Sc2O (space group #166) by r2SCAN+rVV10 => magnetic moment 0.00 μB per atom
GeSbTe3 (space group #160) by rev-vdW-DF2 => magnetic moment 0.00 μB per atom
Mg3BaSiN4 (space group #8) by r2SCANh => magnetic moment 0.00 μB per atom
antifluorite dipotassium monoxide (space group #225) by DFT-r2SCAN => magnetic moment 0.00 μB per atom
Y4P3 (space group #166) by optB86b-vdW => magnetic moment 0.00 μB per atom
BiTi2 (space group #139) by r2SCAN+rVV10 => magnetic moment 0.30 μB per atom
Ti3Cr5Li4O16 (space group #8) by r2SCAN+U => magnetic moment 0.50 μB per atom
BiInO3 (space group Pcca) by DFT-HSE06 => magnetic moment 0.00 μB per atom
Er2O2Te (space group C2/c) by DFT-r2SCAN (remark: 4f moments left out) => magnetic moment 0.00 μB per atom
Zn2Ca4N (space group #141) by DFT-r2SCAN => magnetic moment 0.00 μB per atom
FeAs4 (space group #12) by DFT-r2SCAN => magnetic moment 0.00 μB per atom
GaCo4Fe7 (space group #2) by DFT-r2SCAN => magnetic moment 2.20 μB per atom
La2CdO4 (space group Fd-3m) by DFT-r2SCAN => magnetic moment 0.00 μB per atom
TaZr3C3N (space group #160) by DFT-r2SCAN => magnetic moment 0.00 μB per atom
Sc5HfN5 (space group C2/m) by DFT-r2SCAN => magnetic moment 0.00 μB per atom
Sn2Cd2As3P (space group #5) by r2SCANh => magnetic moment 0.00 μB per atom